r2SCAN+rVV10 with HSE06 band edges run on P63/mmc Co(10-11) on P42/mnm ZnF2(100) (remark: this method failed a lab check: a barrier's change between two metals on one substrate) finished: electron injection barrier = 2.07 eV, hole injection barrier = 4.08 eV